Simulation summary

At the r2SCAN+rVV10 level, an unsupported (101) slab of rutile GeO$_2$ (space group P42/mnm) containing 6 cation layers (peroxo groups on both faces, from 2 extra O on each per 46 Å², 2×1 cell) (remark: not checked against measurements) shows a ⟨M–O⟩ bond length of 2-coordinated surface O atoms of 1.77 Å, an average Bader charge on surface O atoms bonded to 2 cations of -1.19 e, a ⟨M–O⟩ bond length of 3-coordinated surface O atoms of 1.90 Å, an average Bader charge on surface O atoms bonded to 3 cations of -1.28 e, a mean bond length of peroxide O bound to 1 cation (at the surface) of 1.83 Å and a mean Bader charge of peroxide O bound to 1 cation (at the surface) of -0.61 e.